Formula & Symmetry & System & Theory & WF [eV] \\
\hline
PdIn2 & Fddd & (010) surface, 12.3 Å film & vdW-DF-cx & 3.90 \\
D1a MoNi4 & - & (101) surface, 11.9 Å thick & r²SCAN+SOC & 4.75 \\
Ag2GeTe3 & Imm2, No. 44 & (010) surface, 13.1 Å thick & DFT (PBEsol) & 4.87 \\
Ti3Ir2Pd & P4/mmm & (101) surface, 11.1 Å film & DFT (LDA) & 3.85 \\